Computed values

In experiments on Ni (Fm-3m), the mean surface energy is 1.9 J/m² (solid-vapour, near melting point). We ran EAM (force field) on the (110) face of Ni (nickel) (film 6.1 angstroms in thickness) and found that its surface energy is 2.0 J/m2.

When Zn₂Ag₃ (C2/m) is calculated with MACE-MPA-0 (machine-learned potential), the volume is 17 Å³/atom.

When a Zn_Al center in rock-salt aluminum nitride (1 of 16 replaced) is calculated with PBEsol, the substitution energy is 4.5 eV.

Measurements on Ba0.5Sr0.5TiO3 (alloy, Pm-3m) find an optical gap of 3.2 eV (film, spin-coated at 8000 rpm on Si, annealed at 850 C, Tauc plot from reflectance). We ran N12 on BaSrTi₂O₆ (BST50) (R3m) and found that its theoretical band gap is 2.2 eV.

When the (110) face of InGa₂Sb₃ (Cmc2₁) (film 13.0 angstroms in thickness) is calculated with PBEsol, the electron affinity is 3.9 eV.

When a Br_Te center in ordered GaTe₀.₂₅Se₀.₇₅ (Pmn2₁) (1 of 4 replaced) is calculated with r2SCAN+D3(BJ) (remark: doubtful), the substitution energy is 0.4 eV.

We ran HSE06 on the (010) surface of MgInBr3 (Pnma) (7.8 Å film) and found that its theoretical smallest direct gap is 4.060 eV.

When the (110) face of Ti₃RuPd₄ (P4/mmm) (film 9.0 angstroms in thickness) is calculated with r2SCAN, the work function is 4.5 eV.

We ran HISS on the (010) surface of Sr2Cu (Pnma) (4.3 Å film) and found that its density of states within about 0.2 eV of the Fermi level is 0.651 states/eV per atom.

When Ti7Al (Fm-3m) is calculated with r2SCAN, the lattice constant a is 8.165 Å.

When Re substituting for Pd in Pd3In (Pm-3m) (1 in 24) is calculated with PBEsol, the density of states within about 0.4 eV of the Fermi level is 0.696 states/eV per atom.

We ran HSE06 on the (110) surface of Mg3BN3 (P4/mmm) (8.7 Å film) and found that its ionization energy is 4.4 eV.

When a Sc_Ti center in Sr₂HfTiO₆ (C2/m) (1 of 4 replaced) is calculated with WC (remark: doubtful: it includes the strain energy of another functional's geometry), the substitution energy is 1.9 eV.

We ran r2SCAN on a W_Ti center in ScTi₂Al₄ (I4/mmm) (1 of 8 replaced) and found that its density of states within about 0.4 eV of the Fermi level is 0.722 states/eV per atom.

We ran r2SCAN on the (010) face of ordered Cd₀.₅Zn₀.₅O (Pna2₁) (film 10.3 angstroms in thickness) and found that its electron affinity is 5.0 eV.

We ran PBEsol on the (110) face of Rh₃Ni (Pmmm) (film 4.3 angstroms in thickness) and found that its surface energy is 2.3 J/m2.

When TiTaAl₄ (Cmcm) is calculated with WC (remark: doubtful: it includes the strain energy of another functional's geometry), the formation energy is -0.3 eV/atom.

When K₄InBr₄Cl (I4/m) is calculated with HSE06, the formation energy is -1.7 eV/atom.

When undoped PtS (P42/mmc) is measured, the band gap is 0.64 eV (thermal gap). We ran HSE06 on Zr substituting for Pt (site 1 of 3) in PtS (P42/m) (1 in 16) and found that its theoretical widest gap near the Fermi level is 0.879 eV and its theoretical gap between filled and empty levels is 0.000 eV.

We ran r2SCAN on a v_V⁰ center (site 2 of 4) in V₈GaC₄ (P1̄) (periodic cell with 26 atoms) and found that its mean outward shift of the defect site's first shell of neighbours is 0.024 Å and its largest shift of a host atom is 0.104 Å.

We ran PBEsol on TiNiCu2 (P4/nmm) and found that its lowest optical phonon at the zone centre (negative if imaginary) is 95.77 cm⁻¹.

We ran rVV10 on a sheet of TiSnSe4 (C2/m) (2 layers) and found that its cleavage energy is 0.4 J/m2.

We ran PBEsol on a Hf_Zr center (7-fold site) in Zr₅Ge₄ (P6₃/mcm) (1 of 20 replaced) and found that its substitution energy is 0.3 eV.

When a Zn_Al center in GaAlNAs (Pmn2₁) (1 of 8 replaced) is calculated with r2SCAN, the lattice constant a is 3.462 Å, the lattice constant b is 7.290 Å, the lattice constant c is 4.956 Å, the mean distance from the doped site to its 3 nearest neighbours is 2.128 Å and the change in volume per atom is 0.183 %.